Calculated properties

the reaction CHC* → CH* + C* on Cu(111) | RPBE//rev-vdW-DF2 (remark: not checked against measurements) | reaction energy with each species adsorbed separately: 2.47 eV
CH3CH(CH3)NH2* → CH3C(CH3)NH2* + H* on Rh(111) | r2SCAN+rVV10//rev-vdW-DF2 (remark: not checked against measurements; the slab's lower magnetic state isn't used) | reaction energy with each species adsorbed separately: -0.23 eV
non-crystalline HfO2 with 6.7 surface OH groups per square nanometer, reaction [C5H7O2]* + HfCp(NMe2)3 → NMe2* + [C5H7O2]Hf(C5H5)(NMe2)2* (HfCp(NMe2)3 = (cyclopentadienyl)tris(dimethylamido)hafnium) at a full inhibitor layer of acetylacetone (enol) (bound by Hacac + OH* → C5H7O2* + H2O; 3.3 per nm²), less one molecule per cell,, cell footprint 1.19 nm² | HSE06-D3(BJ)//r2SCAN+rVV10 (remark: not checked against measurements; one patch of a glass that a learned potential made; other bonds change too) | reaction energy from the separated reactants to the adsorbed products: -0.11 eV
the reaction cyclo[CCHCH2CH(O)CHCH]* → cyclo[CCHCHCH(O)CHCH]* + H* on Ru(10-15) | r2SCAN+rVV10//rev-vdW-DF2 (remark: not checked against measurements) | reaction energy with each species adsorbed separately: -0.58 eV